Calculated properties

Na6SbBi (#187), under uniaxial strain of -0.5% in the [1-100] direction
functional: PBE
lattice constant a: 5.407 Å
lattice constant c: 9.652 Å
density: 3.173 g/cm³
mean distance to the nearest neighbour: 3.153 Å
shortest distance from Na to its first shell of neighbours: 3.122 Å
longest distance from Na to its first shell of neighbours: 3.541 Å

CoAl (#166), FM state
functional: PBEsol
lattice constant a: 2.682 Å
lattice constant c: 11.51 Å
density: 5.970 g/cm³
mean distance to the nearest neighbour: 2.465 Å
experiment: Co0.4989Al0.4989 (alloy, B2, Pm-3m): density = 6000 kg/m³ (polycrystal)

La4ZnAs4O (#215)
functional: PBEsol
lattice constant a: 6.253 Å
density: 6.361 g/cm³
mean distance to the nearest neighbour: 2.419 Å
shortest distance from La to its first shell of neighbours: 2.384 Å
longest distance from La to its first shell of neighbours: 2.384 Å

Pt2NI (#115)
functional: PBEsol
lattice constant a: 3.346 Å
density: 12.05 g/cm³
mean distance to the nearest neighbour: 2.210 Å

ordered Ga0.6Al0.4Sb (#160)
functional: PBE
lattice constant a: 4.401 Å
lattice constant c: 53.84 Å
density: 4.810 g/cm³
mean distance to the nearest neighbour: 2.692 Å
shortest distance from Al to its first shell of neighbours: 2.694 Å
longest distance from Al to its first shell of neighbours: 2.702 Å

ordered Ge0.5Si4.5C (#6), under uniaxial strain of -1% in the [100] direction
functional: PBEsol
lattice constant a: 6.208 Å
lattice constant b: 3.568 Å
lattice constant c: 8.783 Å
density: 2.982 g/cm³
mean distance to the nearest neighbour: 2.084 Å
shortest distance from C to its first shell of neighbours: 1.912 Å

CoNiCu (#156), under uniaxial strain of -2.4% in the [11-20] direction
functional: PBE
lattice constant a: 2.508 Å
lattice constant c: 6.235 Å
density: 9.016 g/cm³
mean distance to the nearest neighbour: 2.443 Å
shortest distance from Co to its first shell of neighbours: 2.443 Å
longest distance from Co to its first shell of neighbours: 2.568 Å

PdNi3GeSi (#51)
functional: PBE
lattice constant a: 5.008 Å
lattice constant b: 3.697 Å
lattice constant c: 8.174 Å
density: 8.409 g/cm³
mean distance to the nearest neighbour: 2.392 Å
shortest distance from Pd to its first shell of neighbours: 2.433 Å